Simulation summary

| Crystal | Space group | Functional | Remark | Alloy formation enthalpy from the Cmc21 parent compounds Au₂TeS and Au₂TeSe [meV/atom] |
|---|---|---|---|---|
| Au4Te2SeS | Cm | vdW-DF3-opt1 | doubtful: it includes the strain energy of another functional's geometry | 3.727 |